the RPA on a reaction (on r²SCAN's orbitals, with some energies from r²SCAN+U) run on cubic Cu2 O4 Zn1 (Fd-3m, no. 227), reaction: release_O2 (remark: from its rivals) finished: RPA decomposition energy per O2 released = -0.31 eV per molecule
the RPA on a reaction (on r²SCAN's orbitals, with some energies from r²SCAN) run on cubic barium bismuth oxide (Pm-3m, no. 221), reaction: release_O2 (remark: from its rivals) finished: RPA decomposition energy per O2 released = 1.73 eV per molecule